Calculations on Na2LaSbSe4 in P2/m with PBEsol yield a ⟨dNN⟩ (Sb site, 6-fold coordination) of 2.888 Å.